Simulation summary

Crystal  Case  Functional  Remark  Result
shorted thin-film capacitor of wurtzite-structured Al₀.₆₇Sc₀.₃₃N(0001) with Ti-terminated TiN(111) as top and bottom electrodes  8 cation planes thick, ordered alloy with zigzag chains of the rarer cation, rock-salt TiN strained to fit the film, single domain, with 1/3 N added for each outermost cation at its top interface, polarized toward the top interface, at the interface that the polarization points away from  r²SCAN+rVV10  not checked against measurements; the electrode is strained by up to 5.6%  areal density of N(film)–Ti(electrode) contacts 25.3 per nm²; length of the shortest contact between nitrogen in the film and titanium in the electrode 2.22 angstrom; average contact length d_avg from nitrogen in the film to titanium in the electrode 2.30 angstrom; areal density of Al(film)–Ti(electrode) contacts 14.5 per nm²; length of the shortest contact between aluminum in the film and titanium in the electrode 2.63 angstrom; average contact length d_avg from aluminum in the film to titanium in the electrode 2.87 angstrom
short-circuited MIM structure (insulator: wurtzite AlN(0001), electrodes: TiN(110))  8 cation planes thick, rock-salt TiN strained to fit the film, abrupt single-domain model, at the interface that the polarization points toward  r²SCAN+rVV10  not checked against measurements; the electrode is strained by up to 6.0%  areal density of N(film)–Ti(electrode) contacts 3.6 per nm²; length of the shortest contact between nitrogen in the film and titanium in the electrode 2.59 angstrom; average contact length d_avg from nitrogen in the film to titanium in the electrode 2.63 angstrom
a shorted capacitor of wurtzite Al0.67Sc0.33N (0001) between Ti(0001) electrodes  8 cation planes thick, ordered alloy with zigzag chains of the rarer cation, hcp Ti strained to fit the film, single domain, at the interface that the polarization points away from  r²SCAN+rVV10  not checked against measurements; an electrode reconstructed; an interface reacted  areal density of N(film)–Ti(electrode) contacts 54.3 per nm²; length of the shortest contact between nitrogen in the film and titanium in the electrode 1.97 angstrom; average contact length d_avg from nitrogen in the film to titanium in the electrode 2.08 angstrom; areal density of Al(film)–Ti(electrode) contacts 21.7 per nm²; length of the shortest contact between aluminum in the film and titanium in the electrode 2.55 angstrom; average contact length d_avg from aluminum in the film to titanium in the electrode 2.81 angstrom